Calculated properties

Calculations on Ag6LiNaI8 (F-43m) with PBE+D3(BJ) (remark: doubtful: it includes the strain energy of another functional's geometry) yield a ΔE_f of -0.63 eV/atom.
Calculations on neutral V_{S} in a sheet of niobium disulphide (36-atom cell) with r²SCAN yield an electron work function of 5.94 eV.
With LDA, we obtain for Br_{Cl} in a sheet of cadmium(II) chloride (1 in 24) an EA of 4.07 eV.
With GGA-PBE, we obtain for Ti5CN4 (Immm) a unit cell dimension a of 3.014 Å, a b-axis length of 4.264 Å, a lattice constant c of 15.07 Å, a volumetric mass density of 5.269 g/cc, a nearest-neighbor distance averaged over all atoms of 2.123 Å and a minimum interatomic distance of 2.120 Å.
Calculations on the (100) surface of RbO (Immm) (6.2 Å film) with WC yield an EA of 1.21 eV.
Calculations on the AlGa2In2As5(010) surface (Cm) (6.2 Å film) with GGA-PBEsol yield a calculated bandgap energy of 0.36 eV.
Calculations on the SnZnAsP(010) surface (Cc) (12.2 Å film) with LDA yield an EA of 4.70 eV.
With GGA-PBE, we obtain for LaMnFeIr2As12 (P-1) a cell volume per atom of 18.1 Å³ per atom.
With GGA-PBEsol, we obtain for the (11-20) surface of delafossite AgInO2 (R-3m) (6.6 Å film) a nearest-neighbor distance averaged over all atoms of 2.058 Å, a slab thickness between the outermost nuclei of 5.019 Å and a minimum interatomic distance of 2.029 Å.
With GGA-PBE, we obtain for the BiGaZr2(010) surface (Amm2) (3.9 Å film) (remark: doubtful: it includes the strain energy of another functional's geometry) a surface energy γ of 1.32 J/m2.
With PBE+D3(BJ), we obtain for As_{Se} (next to 1 Hf and 2 Ti) in TiHfS2Se2 (Pm) (1 in 8) a substitution energy of 1.73 eV.
Calculations on a 2D sheet of FeOCl-type zirconium nitride bromide (1 layer) with HSE06@PBE yield an EA of 3.91 eV.